Calculated properties

PBE predicts that orthorhombic CsK2RbN2O16Br2 in C222 (remark: doubtful: the cell and its end members may not have kept one structure) has an energy of mixing from CsKNO8Br and KRbNO8Br in the I-4m2 structure of -0.037 meV/atom.